DFT results

Formula, System, Method, Remark, C–host nearest-neighbor distance [angstrom], Number of nearest neighbours of C
an extra C atom in amorphous Mo2C, "mean over cells, at the highest saddle of the easiest endless path", r²SCAN, a learned potential made the glass, 1.58, 5.3